DFT results

Crystal; Symmetry; System; Method; Remark; Enthalpy of formation [eV/atom]
rhombohedral Ag3AuS2; R32; -; DFT (PBEsol); -; -0.02
tetragonal Ag3Hf4Ru; P4/mmm; -; DFT (PBEsol); -; -0.16
C8H7SbS2; P21; -; r2SCAN+D3(BJ); -; 0.15
tetragonal BiPPd12Y2; I4/mmm; -; SevenNet-0 (machine-learned potential); -; -0.52
tetragonal HfN8Si5; I-4; -; vdW-DF3-opt2; -; -1.15
orthorhombic ordered VSi0.5Ge0.5; Pmmm; -; PET-OMAD-S (machine-learned potential); -; -0.26
trigonal AlCuF6; P-3; -; optPBE-vdW; doubtful: it includes the strain energy of another functional's geometry; -2.59
monoclinic AgCo4Ir3; Cm; -; r2SCAN meta-GGA; -; 0.16
tetragonal SiTe3; P4/mmm; -; DFT (PBEsol); -; 0.19
rhombohedral BiCd2GaO6; R3; -; HSE06 hybrid DFT; -; -1.18
Cu2ZnGeS2Te2; C2; -; DFT (PBEsol); -; -0.29
triclinic C6H8Al2O4; P-1; -; SevenNet-l3i5+D3(BJ) (machine-learned potential); -; -0.80
rhombohedral Cu3KS2; R-3m; -; DFT-LDA; doubtful: it includes the strain energy of another functional's geometry; -0.39
Ag2SiTe3; Imm2; -; revTPSS; doubtful: it includes the strain energy of another functional's geometry; 0.05
hexagonal CaHMgP; P6_3mc; -; HSE06 hybrid DFT; doubtful: it includes the strain energy of another functional's geometry; -0.86
cubic CaNaSb; F-43m; -; PBEsol+D3; -; -0.82
orthorhombic ClI2Li3; Imm2; -; DFT (PBEsol); -; -1.53
trigonal GeS3Sn; P-31m; -; rMS-RPBEl; doubtful: it includes the strain energy of another functional's geometry; -0.18
ZrRh4Ga3; R-3m; -; DFT (PBEsol); -; -0.78
NiAg; Pmma; spins ferromagnetic; TM; doubtful: it includes the strain energy of another functional's geometry; 0.30
rhombohedral Ge7S6Se; R-3; -; mBEEF; doubtful: it includes the strain energy of another functional's geometry; -0.09
monoclinic CaO8P2Zr; C2/m; -; HSE06 hybrid DFT; -; -3.00
monoclinic GeLi2Se4Sn; Cm; -; SevenNet-0 (machine-learned potential); doubtful: it relaxed to a cell whose proportions differ from the given one's by over 8%; -0.70
monoclinic Ag2Cu9IrNi3; Cm; -; HSE06 hybrid DFT; doubtful: it includes the strain energy of another functional's geometry; 0.14
monoclinic Ge2IrLaMg; C2; -; HSE06 hybrid DFT; doubtful: it includes the strain energy of another functional's geometry; -0.75
orthorhombic lithium ruthenate; Immm; -; DFT (PBEsol); doubtful; -1.61
trigonal Hf4S9SeSn; P3m1; -; r2SCAN+D3(BJ); -; -1.60
Sc2NbSbO8; Cmmm; -; AM05; doubtful: it includes the strain energy of another functional's geometry; -2.61
In2SnSe; Amm2; -; DFT (PBEsol); -; -0.13
cubic Heusler GeMn3; Fm-3m; -; DFT (PBEsol); doubtful; -0.17
tetragonal C4Ta4W; I4/m; -; r2SCAN meta-GGA; -; -0.61
rhombohedral AlNi3Rh3Ru; R3m; -; SevenNet-0 (machine-learned potential); -; -0.17